tetragonal AlNaS2 (No. 122)
functional: HSE
calculated band-gap energy: 4.81 eV

BaSrGeS4 (P21/m), -2.4% uniaxial strain along [100], other dimensions held
functional: HSE
calculated band-gap energy: 3.66 eV

tetragonal Sn4AlLi3La2 (No. 115)
functional: WC
density of electronic states g(E) within roughly 0.2 eV on either side of the Fermi level: 0.143 states/eV per atom

orthorhombic C4H12Pb (No. 62)
functional: r2SCAN+D3(BJ)
m_e*: 0.57 m_e

orthorhombic Sn3AlNiCe (No. 63)
functional: HSE
mean atomic volume: 21.6 A^3/atom

cubic Co4RuNb (No. 216)
functional: GGA-PBEsol
mean atomic volume: 11.9 A^3/atom

monoclinic C6H4N2O (No. 14), under 0.5 GPa
functional: HSE06+D3
remark: doubtful
m_e*: 4.00 m_e

trigonal ScGe2SbTe5 (No. 156), under 3 GPa
functional: r2SCAN+rVV10
ΔV/V: -5.744 %